First-principles data

Task: estimate the DFT-LDA result for hexagonal Ag₂V₃S₆Te (P6̄2m) (remark: doubtful: it includes the strain energy of another functional's geometry).
Answer: formation energy -0.9 eV atom⁻¹

Q: What does GGA-PBEsol give for tetragonal Ti₂VSi₂ (P4/mbm)?
A: The formation energy is -0.8 eV atom⁻¹.

Task: estimate the GGA-PBEsol result for cubic LaScGa₂ (Fm3̄m).
Answer: formation energy -0.6 eV atom⁻¹

Q: What does MS2 give for Si5GeC4 (Imm2) (remark: doubtful: it includes the strain energy of another functional's geometry)?
A: The formation energy is 0.0 eV atom⁻¹.

Task: estimate the PET-MAD-S 1.6 (machine-learned potential) result for rhombohedral K₄BeP₂ (R3̄m).
Answer: formation energy -0.5 eV atom⁻¹

Task: estimate the r²SCAN result for monoclinic Ru₄Ag₂Cu₅Ni (Cm) (remark: doubtful: it includes the strain energy of another functional's geometry).
Answer: formation energy 0.5 eV atom⁻¹

Task: estimate the r²SCAN+D3(BJ) result for tetragonal AgCuAl (I4mm) (remark: doubtful: it includes the strain energy of another functional's geometry).
Answer: formation energy -0.1 eV atom⁻¹

Task: estimate the PET-OMat-S (machine-learned potential) result for orthorhombic V₃CrAl₅ (Imm2).
Answer: formation energy -0.1 eV atom⁻¹

Task: estimate the rMS-RPBEl result for Ca2Ag3In2 (C2/m) (remark: doubtful: it includes the strain energy of another functional's geometry).
Answer: formation energy -0.3 eV atom⁻¹

Q: What does HSE give for triclinic InAlS₂ (P1̄)?
A: The formation energy is -0.9 eV atom⁻¹.

Task: estimate the DFT-LDA result for hexagonal V₄GaGeC₂ (P6̄m2) (remark: doubtful: it includes the strain energy of another functional's geometry).
Answer: formation energy -0.6 eV atom⁻¹

Q: What does PBEsol+D3(BJ) give for tetragonal Sn₄Se₅ (I4/m) (remark: doubtful: it includes the strain energy of another functional's geometry)?
A: The formation energy is -0.4 eV atom⁻¹.

Q: What does DFT-LDA give for LaCoPdSb2 (P4/nmm) (remark: doubtful: it includes the strain energy of another functional's geometry)?
A: The formation energy is -0.8 eV atom⁻¹.

Task: estimate the GGA-PBEsol result for CaScBi2 (R-3m).
Answer: formation energy -0.7 eV atom⁻¹

Q: What does SCAN give for Sc6Fe3Zn3BC2 (C2/m) (remark: doubtful: it includes the strain energy of another functional's geometry)?
A: The formation energy is -0.4 eV atom⁻¹.

Q: What does r²SCAN give for orthorhombic Ti₆TaIn₅ (Cmmm)?
A: The formation energy is -0.2 eV atom⁻¹.

Q: What does GGA-PBEsol give for orthorhombic ZrRh₈Sb₂ (Immm)?
A: The formation energy is -0.4 eV atom⁻¹.

Task: estimate the GGA-PBEsol result for trigonal Rh₂NiIn₃ (P3̄m1).
Answer: formation energy -0.3 eV atom⁻¹

Q: What does r²SCAN give for TiPdZn2 (F-43m)?
A: The formation energy is -0.4 eV atom⁻¹.

Task: estimate the rVV10 result for a sheet of Mo2SeTe3 (Cm) (1 layer).
Answer: formation energy -0.2 eV atom⁻¹

Task: estimate the PET-OMat-S (machine-learned potential) result for V3C2 (R-3c).
Answer: formation energy -0.5 eV atom⁻¹

Task: estimate the TM result for monoclinic VTaC₂ (C2/m) (remark: doubtful: it includes the strain energy of another functional's geometry).
Answer: formation energy -0.6 eV atom⁻¹

Task: estimate the optB86b-vdW result for orthorhombic FeCoSi (Pnma) (remark: doubtful: it includes the strain energy of another functional's geometry).
Answer: formation energy -0.4 eV atom⁻¹

Q: What does HSE give for trigonal TiNbNi₂Zn₂ (P3̄m1) (remark: doubtful: it includes the strain energy of another functional's geometry)?
A: The formation energy is -0.2 eV atom⁻¹.

Q: What does GGA-PBEsol give for tetragonal La₂RuZn₄ (P4/nmm)?
A: The formation energy is -0.3 eV atom⁻¹.

Task: estimate the DFT-LDA result for orthorhombic Sr₂OTe (Cmcm) (remark: doubtful: it includes the strain energy of another functional's geometry).
Answer: formation energy -2.3 eV atom⁻¹

Q: What does r²SCAN give for orthorhombic Cu₉Al₂In (Immm)?
A: The formation energy is -0.1 eV atom⁻¹.

Q: What does r²SCAN give for Nb3W2Mo3 (P-1)?
A: The formation energy is -0.1 eV atom⁻¹.

Task: estimate the PET-OMAD-S (machine-learned potential) result for tetragonal SrHN (I4mm).
Answer: formation energy -0.8 eV atom⁻¹

Q: What does DFT-LDA give for rhombohedral Hf₃SSe₂Te₃ (R3) (remark: doubtful: it includes the strain energy of another functional's geometry)?
A: The formation energy is -1.1 eV atom⁻¹.

Task: estimate the r²SCAN result for tetragonal Y₅Bi₄Te (I4/m).
Answer: formation energy -1.3 eV atom⁻¹

Q: What does GGA-PBEsol give for orthorhombic SrIrIn₂ (Cmcm)?
A: The formation energy is -0.4 eV atom⁻¹.